DFT results

Cu2SiO3 in Imm2, electrons
functional: r²SCAN + spin-orbit coupling
remark: The undoped crystal's own electrons and holes change the coefficient by 10 μV/K or more up to 10¹⁸ per cm³ at 900 K, and the second set's often at heavier doping and lower temperature too. Those values hang on the gap, and on giving electrons and holes the same relaxation time. r2SCAN usually makes a gap too narrow. HSE06 gives these bands a gap of 2.34 eV
thermopower at 900 K for a doping level of 1e+18 cm⁻³: -483 μV K⁻¹
thermopower at 900 K for a doping level of 1e+19 cm⁻³: -378 μV K⁻¹
thermopower at 900 K for a doping level of 1e+20 cm⁻³: -193 μV K⁻¹
thermopower at 900 K for a doping level of 1e+21 cm⁻³: -62 μV K⁻¹

ZnGa$_2$GeN$_4$ in I-42m, 300 K
functional: r²SCAN
phonon thermal conductivity: 86 W m⁻¹ K⁻¹
lattice thermal conductivity κ$_l$ in the absence of isotopic disorder: 95 W m⁻¹ K⁻¹
κ$_{lat}$ (grain size 100 nm): 27 W m⁻¹ K⁻¹
thermal diffusivity of the lattice: 33 mm²/s
C$_V$: 2.57 MJ/(m³ K)
C$_v$-weighted anharmonic phonon linewidth as % of frequency: 0.39

BaGa$_2$TeO$_6$ in C2/c
functional: r²SCAN
highest infrared-active longitudinal optical mode frequency: 796 cm^-1

CuSb(PO$_4$)$_2$ in P2$_1$/m
functional: HSE
ion-clamped dielectric constant: 5.14
refr. index: 2.27
birefringence magnitude: 0.985
sub-gap reflectivity R: 0.150
high-frequency polarizability α$_∞$: 20.4 Å³ per formula unit